{"compound": "self-trapped holes (a peroxide at charge +2) in amorphous In-Ga-Zn oxide (In:Ga:Zn = 3:1:2)", "system": "on atoms within a few Å of an O site at the top of the valence band, originally bonded to Zn at 1.96 Å, In at 2.05 Å, In at 2.07 Å", "method": "DD-PBE0", "remark": "a learned potential made the glass; not checked against measurements, and a related check on crystals missed; one site in one model", "transition level (2+/0) below Ec [eV]": 1.72, "transition level (2+/0) above Ev [eV]": 1.22}
{"compound": "hexagonal hafnium diboride (HfB2)", "space_group": "P6/mmm", "system": "Cu_i defect", "method": "r2SCAN", "remark": "not checked against measurements; may not be converged with the cell's size; it pushes an atom of B off its site", "solution energy of Cu relative to bulk Cu [eV]": 7.31}
{"compound": "isolated neutral H–Zr diatomic system", "system": "spin-polarized (unrestricted), lowest state found", "method": "scalar-relativistic r2SCAN", "net number of unpaired spins at a separation of 0.05 Å": 5, "net number of unpaired spins at a separation of 0.07 Å": 5, "net number of unpaired spins at a separation of 0.1 Å": 5, "net number of unpaired spins at a separation of 0.125 Å": 5, "net number of unpaired spins at a separation of 0.15 Å": 5, "net number of unpaired spins at a separation of 0.2 Å": 5}
{"compound": "amorphous In-Ga-Zn-O (In:Ga:Zn = 1:2:1)", "system": "O atom (of a hydroxyl; neighbours Ga at 1.87 Å (which has 4 O), In at 2.21 Å (6 O), Zn at 2.30 Å (5 O); H at 0.977 Å; 0.98 Å from the defect) at interstitial H (charge +1; as a hydroxyl; nearest metals Ga at 2.4 Å, Zn at 2.7 Å, In at 2.7 Å, Ga at 2.8 Å and In at 3.0 Å)", "method": "HSE06 ΔSCF on r2SCAN geometries", "remark": "a learned potential made the glass; without the cell's charged background, about 0.2 eV higher per unit of positive charge", "O 1s binding energy relative to the average for oxygen in the defect-free film [eV]": 2.39}
{"compound": "α-quartz SiO2(0001) with a geminal silanol density of 9.7 × 10^14 OH/cm²", "system": "etch step (*O)2Si(OH)2 + HCl(g) → (*O)SiCl(OH)2 + *OH (HCl breaking the Si-O back bond), 1.44 nm² slab cell", "method": "rev-vdW-DF2//r2SCAN+rVV10", "remark": "not checked against measurements", "E_ads of the reactant prior to reaction (more negative = stronger binding) [eV]": -0.22, "ΔE from the separated reactants to the product [eV]": 1.05, "reaction energy from the separated reactants to the product, at the best site found [eV]": 0.42}
{"compound": "the reaction H2* → 2 H* on Al/Rh-terminated RhAl(110)", "method": "rev-vdW-DF2", "remark": "this method missed its lab check; it probably has a faster way to split", "activation barrier relative to the adsorbed reactant [eV]": 0.01, "Ea,app (from the gas-phase reactant) [eV]": -0.51}
{"compound": "gas-phase dissociative ionization e⁻ + MoO2Et → MoO2⁺ + C2H5 + 2 e⁻", "method": "CCSD(T)//ωB97X-D3(BJ)", "remark": "not checked against measurements; some of this molecule's thresholds have a large triples correction", "0 K thermochemical limit for the reaction [eV]": 11.62}
{"compound": "bare Mo(110)", "system": "reaction [O]* + Mo(NtBu)2(NMe2)2 → NMe2* + [O]Mo(NtBu)2(NMe2) (Mo(NtBu)2(NMe2)2 = bis(tert-butylimido)bis(dimethylamido)molybdenum) at a full inhibitor layer of acetic acid (bound by AcOH → C2H3O* + O* + ½ H2; 3.9 per nm²), 1.54 nm² cell", "method": "optB88-vdW//r2SCAN+rVV10", "remark": "not checked against measurements", "ΔEr for non-interacting reactants going to non-interacting products [eV]": 2.58}
{"compound": "Sb-doped Ge (Fd-3m, 3.4×10²⁰ cm⁻³, 0.781 at.% substitutional Sb)", "system": "ordered doping, neutral -43m-symmetry centers, lattice parameters constrained to those of the undoped r2SCAN crystal", "method": "r2SCAN", "remark": "not checked against measurements", "mean radius R1 of the first coordination shell of Sb [Å]": 2.631, "magnitude of the Sb off-centring from the lattice site [Å]": 0.00, "average first-nearest-neighbor (1NN) distance at the host site prior to substitution [Å]": 2.458}
{"compound": "one Ne atom on free-standing graphene with a ten-atom hole (two fused rings) whose 8 rim atoms each carry one H", "method": "RPBE-D3(0) on r2SCAN+rVV10 geometries", "remark": "r2SCAN+rVV10 missed its lab check on the few such cases measured", "energy of physisorption (negative if energetically favourable) [eV]": -0.058}
{"compound": "reaction Mo((CH3)3CN)2(N(CH3)2)2(NH)* → Mo((CH3)3CN)2(N(CH3)2)(NH)* + N(CH3)2* on Mo/N-terminated β-Mo2N(001)", "method": "rev-vdW-DF2", "breaking Mo-N bond distance at the TS [Å]": 3.52, "magnitude of the TS imaginary frequency with the slab atoms held fixed [cm⁻¹]": 103, "net atomic Bader charges summed over the adsorbate in the transition state [e]": -1.82, "ZPE difference between transition state and initial state [eV]": -0.12}
{"compound": "4H-SiC(0001) with an adlayer of H", "system": "reaction NH2(g) + H* → NH3(g) (abstraction by a radical) at a surface Si atom, A_cell = 0.98 nm²", "method": "rev-vdW-DF2//r2SCAN+rVV10", "remark": "r2SCAN+rVV10 missed its lab check on barriers", "activation energy Ea measured from the adsorbed state [eV]": -0.07, "saddle-point energy relative to the reactant asymptote [eV]": -0.22, "reverse activation energy relative to the adsorbed products [eV]": 0.95, "overall Ea (max. rise from any state to a later state, incl. desorption) [eV]": 0.14}